Computed values

| Compound | Space group | Theory | Plasma frequency [eV] | Rms Fermi velocity [×10⁵ m/s] | Resistivity times mean free path [×10⁻¹⁶ Ω m²] | Lowest plasma frequency [eV] | Highest plasma frequency [eV] | Resistivity times mean free path along best axis [×10⁻¹⁶ Ω m²] |
|---|---|---|---|---|---|---|---|---|
| LaMg₃Pd₂ | P6/mmm, No. 191 | r2SCAN meta-GGA | 4.28 | 5.43 | 16.0 | 3.44 | 5.60 | 10.6 |